DFT results

bare Cu(111) surface versus the β-Si3N4(0001) surface with 6.0 OH per nm² and 6.0 NH per nm², initial uptake of HfCl4 after the inhibitor pyridine (100 Pa; a layer with a one-molecule gap in each cell wherever it stays), precursor at 10 Pa by transition-state theory on r2SCAN+rVV10 (no better than guessing on published processes) (remark: this method missed its lab check on sticking probabilities; first steps on ideal surfaces, not a film's selectivity; the limits are for a further step that takes 1 s or no time; the slab has a lower form; this approach missed its lab check on selectivity; uptake on Cu(111) is rough; uptake on hydroxylated Si3N4 may be too low) → lower limit of log10(uptake rate on Cu(111) / uptake rate on hydroxylated Si3N4) at 150 °C -7.9, lower limit of log10(uptake rate on Cu(111) / uptake rate on hydroxylated Si3N4) at 250 °C -9.4, lower limit of log10(uptake rate on Cu(111) / uptake rate on hydroxylated Si3N4) at 350 °C -0.9, upper limit of log10(uptake rate on Cu(111) / uptake rate on hydroxylated Si3N4) at 150 °C 6.8, upper limit of log10(uptake rate on Cu(111) / uptake rate on hydroxylated Si3N4) at 250 °C 6.5, upper limit of log10(uptake rate on Cu(111) / uptake rate on hydroxylated Si3N4) at 350 °C 6.2